lone Cr adatom at a square-microfaceted A step on Ir(111) by transition-state theory on RPBE with r²SCAN+rVV10's prefactor (remark: the same calculation in r2SCAN+rVV10 missed its lab check on barriers) -> rate per path of hopping along the step's foot (25 °C) 160 s⁻¹, rate per path of hopping along the step's foot (100 °C) 21000 s⁻¹, rate per path of hopping along the step's foot (250 °C) 5.7e+06 s⁻¹, rate per path of hopping along the step's foot (400 °C) 1.3e+08 s⁻¹